DFT results

According to PBEsol, SnSi7 (space group Cm) has a density of 3.038 g/cm³, a mean distance to the nearest neighbour of 2.369 Å, a lattice constant a of 13.05 Å, a lattice constant b of 3.931 Å, a lattice constant c of 6.824 Å and a β of the conventional cell of 99.91 °. According to PBE+D3(BJ), LuNbSe6 (space group Pm) (at 3 GPa) has a density of states within about 0.2 eV of the Fermi level of 0.247 states/eV per atom.